Ca2GaGeN (P21/m), 300 K; r²SCAN; median group velocity vg of the heat carriers in the most thermally resistive direction 2.0 km s⁻¹; median τph (heat carriers, lowest-κ direction) 20 ps